Simulation summary

When Zr7N8 (P-1) is calculated with RPBE, the H adsorption energy (RPBE) is -0.09 eV, the adsorption energy of OH calculated with the RPBE functional is -1.176 eV and the RPBE adsorption energy of H relative to that of OH is 1.08 eV.

When the (112) surface of NdGaSi (I41md) is calculated with RPBE, the H adsorption energy (RPBE) is -0.12 eV.